ZrW2TaSi8 in C222 was studied in DFT (PBE), where its density of states within about 0.4 eV of the Fermi level equals 0.327 states/eV per atom.
AgLi3H8N4 in I-4 (+3% biaxial strain in the (001) plane) was studied in HSE06@PBE, where its theoretical smallest direct gap equals 3.509 eV.
Within PBE+D3(BJ), MgHgCl2Br2 in Cm is found to have a formation energy of -1.24 eV per atom.
Within revPBE, TiBiFe2O6 in R3 is found to have a density of states within about 0.2 eV of the Fermi level of 0.730 states/eV per atom, a spin polarisation near the Fermi level of 19.98 % and a largest spin moment on one atom of 3.560 μB.
Within MACE-MPA-0 (machine-learned potential), PtPdSi2 in Pmc21 (+3.6% biaxial strain in the (010) plane, other dimensions held) is found to have an energy relative to the unstrained cell of 36.98 meV/atom and a mean in-plane stress, positive in tension of 9.921 GPa.
Within DFT (PBE), Al2NP in R3m (-0.75% biaxial strain in the (0001) plane) is found to have a volume of 15.1 Å³ per atom.
Within PET-OMat-S+D3(BJ) (machine-learned potential), Mo2Se3Te in P-6m2 (ordered P3m1 structure with 15% unlike-atom pairs) is found to have a bulk modulus of 52 GPa.
ScNbTe2 in P-3m1 was studied in revPBE, where its theoretical band gap equals 0.00 eV.
A sheet of W2Se3S (+1% uniaxial strain along a shortest lattice vector) was studied in DFT (PBE), where its transverse strain in the plane equals -0.200 %.
GaN in P-6m2 was studied in DFT (PBE), where its density equals 6.737 g/cm³, its mean distance to the nearest neighbour equals 2.182 Å, its lattice constant a equals 2.979 Å, its lattice constant c equals 2.685 Å and its shortest distance from Ga to another atom equals 2.182 Å. As measured, GaN (hexagonal, P63mc) has a density of 6.1 g/cm³ (293 K).
Within DFT (PBEsol), SnGeC3 in Cm is found to have a density of 6.263 g/cm³, a mean distance to the nearest neighbour of 1.813 Å, a lattice constant a of 10.30 Å, a lattice constant b of 3.243 Å, a lattice constant c of 8.032 Å and a β of the conventional cell of 116.0 °.
Within Stillinger-Weber (force field), Hg4S2SeTe in P3m1 (ordered P3m1 structure with 30% unlike-atom pairs) is found to have a volume of 27.7 Å³ per atom.